Crystal; Space group; Functional; Formation energy [eV per atom]
Hf2Nb2Zn; #139; HSE06 hybrid DFT; -0.08